Computed values

rev-vdW-DF2//r2SCAN+rVV10 run on a-Ta2O5 with an OH site density of 4.7 sites/nm², MoCl5 adsorbed on a full inhibitor layer of acetic acid (bound by AcOH + OH* → C2H3O2* + H2O; 3.9 per nm²), 1.27 nm² cell (remark: not checked against measurements; one patch of a glass that a learned potential made; the slab has a lower form) finished: molecular adsorption energy (negative if bound) = -1.26 eV
r2SCAN+rVV10 run on slab model of the orthorhombic Pca21 ZrO2 (011) surface (free-standing, 8 cation layers), polar axis c, with 1 H2O taken up on each face per 38 Å² cell (remark: not checked against measurements; it may have no barrier to the lower form; only metastable) finished: mean bond length in cation layer 7 (counted from the polarization's positive face) = 2.137 Å, mean bond length in cation layer 8 (counted from the polarization's positive face) = 2.102 Å
harmonic transition-state theory on rev-vdW-DF2 run on the reaction CHCHCHCHC* → CHCHCHC* + CH* on Si-terminated C54-TiSi2(111) (remark: this method missed its lab check on barriers; the surface itself rearranges) finished: log10 of the forward rate constant in s⁻¹ (200 °C) = 0.7, log10 of the forward rate constant in s⁻¹ (300 °C) = 2.8, log10 of the forward rate constant in s⁻¹ (400 °C) = 4.3, log10 of the backward rate constant in s⁻¹ (300 °C, per site at unit coverages) = 3.7
r2SCAN run on amorphous In-Ga-Zn oxide (In:Ga:Zn = 3:1:1), In atom (with a share of the trapped electrons; neighbours O at 2.12, 2.17, 2.19, 2.36 and 2.41 Å; nearest metal In at 3.04 Å; 3.37 Å from the defect) at interstitial H (charge -1; as a hydroxyl; nearest metals In at 2.5 Å, In at 2.6 Å, In at 2.7 Å, Zn at 2.8 Å and In at 2.8 Å) (remark: a learned potential made the glass; metals trap two of the electrons, and in HSE06 such forms are almost never as stable as charge +1; includes a lasting rearrangement of the glass) finished: gain of s electrons in the atom's sphere (relative to the same atom without the defect) = 0.05
LDA on r2SCAN+rVV10 geometries run on slab model of the orthorhombic Pca21 Hf0.5Zr0.5O2 (111) surface (free-standing, 5 cation layers), polar axis c, Hf and Zr in alternate planes, with 3 H2O taken up on each face per 45 Å² cell (remark: not checked against measurements) finished: energy of the crystal that it was cut from relative to the bulk monoclinic (P21/c) phase = 43.3 meV per cation
r2SCAN+rVV10 run on 2×1 reconstruction of the clean Si(001) surface, reaction SbH3(g) → SbH2* + H* (dissociative adsorption) at neighbouring atoms of two dimers in one row (bare Si and bare Si), 2.36 nm² cell finished: Sb-Si distance at the transition state (a bond that the reaction forms) = 3.03 Å, H-Si distance at the transition state (a bond that the reaction forms) = 1.95 Å, Sb-H distance at the transition state (a bond that the reaction breaks) = 1.90 Å, lower bound on the transition state's imaginary frequency = 216 cm-1
RPBE//r2SCAN+rVV10 run on clean TiO2(110) (rutile), reaction Ti(hfac)4* + 4 H* (on O) → Ti vacancy holding 4 H + Ti(hfac)4(g) at a top Ti atom (originally bonded to 5 O), 1.15 nm² cell (remark: not checked against measurements; crowded by its periodic images; sensitive to the slab's thickness) finished: desorption energy of the etch product = -3.15 eV
r2SCAN+rVV10//rev-vdW-DF2 run on C2H5 on tetragonal MoSi2(112) with Si termination (remark: the same calculation in rev-vdW-DF2 missed its lab check) finished: formation energy (against CH4(g) and H2(g)) = 0.24 eV
rev-vdW-DF2 run on dissociation of adsorbed Al(CH3)2F into adsorbed Al(CH3)2 and F on Mo(110) (remark: this method missed its lab check) finished: energy of the transition state relative to the gas-phase reactant = -1.20 eV
TASK on r2SCAN+rVV10 geometries run on wurtzite Al0.67Sc0.33N(0001) film sandwiched between two Pt(001) electrodes under short-circuit boundary conditions, 8 cation planes thick, ordered alloy with zigzag chains of the rarer cation, fcc Pt strained to fit the film, abrupt single-domain model (remark: the same calculation in r2SCAN+rVV10 missed its lab check; the electrode is strained by up to 5.8%; includes any change in the interface's bonding) finished: change in the electron barrier on polarization switching (pointing away from the electrode minus toward it) = -0.21 eV
HSE06 run on V_O with NH added, near the amorphous HfO2/amorphous In2O3 interface, 1.3 Å into the amorphous In2O3 from interface 1 (remark: one site in one model; a nearby site is lower; a lower state of another sort isn't counted; a lower structure may be missing; the passivant doesn't stay bonded at the defect; includes a wider rearrangement of the stack; not checked against measurements) finished: passivation reaction energy (negative if exothermic) exchanging atoms with N2 molecules and H2 molecules (Fermi level at mid-gap of amorphous In2O3) = 0.18 eV, passivation reaction energy (negative if exothermic) from NH3, releasing H2 (Fermi level at mid-gap of amorphous In2O3) = 1.30 eV
harmonic transition-state theory on r2SCAN+rVV10//rev-vdW-DF2 run on CH3N(CH2)CH3(ads) → N(CH3)2(ads) + CH2(ads) on Al3Ta(110) with Al termination (remark: the same calculation in rev-vdW-DF2 missed its lab check on barriers) finished: log10 of the forward rate constant in s⁻¹ (200 °C) = -3.3, log10 of the forward rate constant in s⁻¹ (300 °C) = -0.2, log10 of the forward rate constant in s⁻¹ (400 °C) = 1.9, log10 of the backward rate constant in s⁻¹ (300 °C, per site at unit coverages) = -4.4
harmonic transition-state theory on optB88-vdW//rev-vdW-DF2 run on reaction Ru(acac)2(CO)* → Ru(acac)(CO)* + acac* on Ru(0001), acac: acetylacetonate (remark: the same calculation in rev-vdW-DF2 missed its lab check on barriers) finished: log10 of the forward rate constant in s⁻¹ (200 °C) = 8.1, log10 of the forward rate constant in s⁻¹ (300 °C) = 9.0, log10 of the forward rate constant in s⁻¹ (400 °C) = 9.5, log10 of the backward rate constant in s⁻¹ (300 °C, per site at unit coverages) = 7.2
ωB97M-V//ωB97X-D3(BJ) run on gaseous AlH(nBu), name: butylhydridoaluminium finished: change in the cation's energy on relaxing from the neutral's geometry = -1.07 eV, change in the anion's energy on relaxing from the neutral's geometry = -0.40 eV
scalar-relativistic r2SCAN run on Al–Cr pair (neutral atoms, isolated), lowest electronic state found finished: energy of the next electron configuration found above the lowest (2 Å apart) = 0.36 eV, energy of the next electron configuration found above the lowest (2.2 Å apart) = 0.13 eV, energy of the next electron configuration found above the lowest (2.4 Å apart) = 0.08 eV
RPBE//r2SCAN+rVV10 run on bare 4H-SiC(11-20), etch step CH3F(g) → CH3 (on 1 Si) + F (on 1 Si) (CH3F breaking its C-F bond), 1.07 nm² cell (remark: not checked against measurements; its electronic state is in doubt) finished: reaction energy (from the separated reactants to the product) = -2.25 eV